Computed values

| crystal | symmetry | theory | remark | incompressibility [GPa] |
|---|---|---|---|---|
| NiGeO3 | R3c | rigid-ion Morse (force field) | not the ground state | 237 |
| RbBrCl2 | R-3m | vdW-DF2 | - | 16 |
| La2PdIrIn4 | Amm2 | DFT-HSE06 | - | 83 |
| HfWGa4 | F-43m | DFT-PBEsol | - | 141 |
| PbSb2O6 | C2/m | MACE-MPA-0 (machine-learned potential) | - | 86 |
| LiInRuH6 | P312 | DFT-PBEsol | - | 48 |
| MgZn3Si2S8 | R-3m | DFT-PBEsol | - | 90 |
| Zr3VC2N2 | R-3m | DFT-PBEsol | not the ground state; doubtful | 260 |
| Sc2LiGa3 | P3m1 | PET-MAD-S 1.6 (machine-learned potential) | - | 68 |
| Al4Si3GeP4 | Cm | DFT-HSE06 | - | 89 |
| Ru3Ti2Al | P-3m1 | DFT-PBEsol | - | 232 |
| HfScB4 | P6/mmm | DFT-HSE06 | - | 228 |
| Au6Zn2Cu | P-1 | PET-MAD-S 1.6 (machine-learned potential) | doubtful | 115 |
| Ir3Li | P4/mmm | SevenNet-l3i5 (machine-learned potential) | - | 256 |
| BaCo2SbAs | I4mm | PET-OMat-S (machine-learned potential) | - | 56 |
| Co5NiPt3 | P31m | DFT-PBEsol | - | 250 |
| Ti3NbNi2 | Fmm2 | PET-OMat-S (machine-learned potential) | - | 142 |
| Pt3Ni2Cu | P4/mmm | DFT-PBEsol | - | 243 |
| Ti4NbV3Si4 | I-42m | SevenNet-l3i5 (machine-learned potential) | - | 166 |
| RbInS2 | I-4m2 | PET-OMAD-S (machine-learned potential) | - | 34 |
| K2InBiI6 | R-3 | DFT-PBEsol | - | 13 |
| Ca3Ag2Si | P4/mmm | DFT-PBEsol | - | 46 |
| Sr2PtTeO6 | C2/m | DFT-PBEsol | - | 123 |
| Ga3PAsN | Imm2 | PET-OMAD-S (machine-learned potential) | - | 94 |
| Cu2ZnCdV2O8 | C2/m | PET-MAD-S 1.6 (machine-learned potential) | - | 124 |
| Ba2TeSe2S | P1 | DFT-PBEsol | - | 34 |
| Y2RuNi3 | R-3m | DFT-HSE06 | - | 137 |
| AlGa3Sb2Bi2 | Fmm2 | MACE-MPA-0 (machine-learned potential) | - | 48 |
| MgZn4S3Te2 | Cm | SevenNet-0 (machine-learned potential) | - | 52 |
| PdNiSi4 | R-3m | PET-OMat-S (machine-learned potential) | doubtful: it relaxed to a cell whose proportions differ from the given one's by over 8% | 132 |
| SrTiPt2Ga | I-4m2 | DFT-HSE06 | - | 107 |
| InAlPBi | P-4m2 | DFT (LDA) | - | 57 |